Computed values

Crystal  Case  Theory  Remark  Stable charge state at the VBM of amorphous InGaZnO4 [e]  Defect charge state with the Fermi level at the conduction band edge of amorphous InGaZnO4 [e]
Zn_Si near the a-SiO2/a-InGaZnO4 interface (model 2)  layer: amorphous SiO2, distance from interface 2: 1.6 Å, bonded atoms: 4 O  HSE06  one site in one model; shallow levels aren't counted; includes a wider rearrangement of the stack  2  -2